DFT (PBEsol) run on WNbS4, tantalum-for-niobium substitution in a sheet, 1 out of 6 finished: substitution energy = 0.01 eV
DFT (PBEsol) run on Al2GaIn3Sb6 (space group P-4m2), germanium-for-indium substitution (site 1 of 2), 1 out of 6 (remark: doubtful) finished: substitution energy = 0.80 eV
DFT (PBEsol) run on Ti3Pt (space group Pm-3n), Hf substituting for Ti, 1 in 24 finished: substitution energy = 0.26 eV
r2SCAN meta-GGA run on ordered Zr0.75Ti0.25O2 (space group Fmm2), nitrogen-for-oxygen substitution (3-fold site), 1 out of 16 finished: substitution energy = 5.09 eV
DFT-LDA run on MoSeTe (space group P-6m2), bismuth-for-molybdenum substitution (next to 6 Se), 1 out of 8 (remark: doubtful: it includes the strain energy of another functional's geometry) finished: substitution energy = 3.89 eV
r2SCAN+rVV10 run on ScLuAl2O6 (space group P-3m1), N substituting for O (site 1 of 3), 1 in 18 finished: substitution energy = 6.09 eV
PET-OMat-S (machine-learned potential) run on ordered Sn0.25Si0.25Ge0.5 (space group R3m), gallium-for-tin substitution, 1 out of 7 finished: substitution energy = -0.23 eV
DFT (PBEsol) run on rock-salt silicon carbide (space group Fm-3m), nitrogen-for-carbon substitution, 1 out of 27 finished: substitution energy = -2.02 eV
DFT (PBEsol) run on KLaHf2O6 (space group I-42m), Sc substituting for La, 1 in 4 finished: substitution energy = 0.97 eV
DFT (PBE) run on hcp thallium, substitutional tin, -1% biaxial strain in the (0001) plane, 1/36 doping finished: substitution energy = 0.08 eV
DFT (PBE) run on PbSiC2 (space group R3m), In substituting for Pb, under -1% of biaxial strain in the (0001) plane (on the ordered crystal's own axes), 1 in 7 (remark: doubtful) finished: substitution energy = -0.84 eV
PBE+D3(BJ) run on potassium tetrafluoroaluminate (KAlF4) (space group I-4m2), lead-for-potassium substitution, 1 out of 8 (remark: doubtful: it includes the strain energy of another functional's geometry) finished: substitution energy = 4.68 eV
MACE-MPA-0 (machine-learned potential) run on Pd4Y3 (space group R-3), nickel-for-palladium substitution (site 2 of 3), 1 out of 16 finished: substitution energy = 1.15 eV
DFT (PBEsol) run on ordered Cd0.75Zn0.25S0.75Se0.25 (space group Pm), lithium-for-zinc substitution, 1 out of 4 finished: substitution energy = 0.42 eV
r2SCAN meta-GGA run on calcite-type GaBO3 (space group R-3c), Si substituting for B, 1 in 8 finished: substitution energy = 3.26 eV
r2SCAN meta-GGA run on AlGa2P2Sb (space group Imm2), germanium-for-gallium substitution (next to 2 P and 2 Sb), in-plane biaxial strain of -2.25%, (001)-oriented ({001} in the tetragonal setting), 1 of 10 sites doped (remark: doubtful: it includes the strain energy of another functional's geometry) finished: substitution energy = 1.66 eV
DFT (PBE) run on Mg2GeSiO6 (space group R3), Al substituting for Si, 1 in 4 finished: substitution energy = 1.76 eV
SevenNet-l3i5 (machine-learned potential) run on C54-titanium disilicide, niobium-for-titanium substitution, 1 out of 12 finished: substitution energy = 0.09 eV
DFT (PBE) run on ZnCdMgO3 (space group Cm), indium-for-zinc substitution, 1 out of 6 (remark: doubtful: it includes the strain energy of another functional's geometry) finished: substitution energy = 0.24 eV
PBE+D3(BJ) run on Al2GaSb3 (space group Imm2), tin-for-antimony substitution (next to 2 Al and 2 Ga), 1 out of 15 (remark: doubtful: it includes the strain energy of another functional's geometry) finished: substitution energy = 0.90 eV
PET-OMat-S+D3(BJ) (machine-learned potential) run on marcasite-type ruthenium diantimonide, iron-for-ruthenium substitution, 1 out of 8 finished: substitution energy = 0.54 eV
PBE+D3(BJ) run on ordered WSe1.5Te0.5 (space group P-3m1), iodine-for-selenium substitution (site 1 of 3), 1 out of 18 finished: substitution energy = 1.66 eV
DFT (PBEsol) run on HfMo2 (space group Fd-3m), Zr substituting for Hf, 1 in 8 finished: substitution energy = 0.09 eV
DFT (PBEsol) run on ordered Sn0.25Si0.75 (space group P3m1), gallium-for-tin substitution, 1 out of 9 finished: substitution energy = -0.36 eV